DFT results

Within r2SCAN, Na substituted at the Hf position in non-crystalline Hf₄₁Si₁₁N₄₈ (averaged over sites) (remark: not checked against measurements; a learned potential made the glass; sites were chosen for an easy hop of the host's atom) is found to have a dopant–vacancy pair binding energy, adjacent Hf vacancy, positive if attractive of -0.31 eV.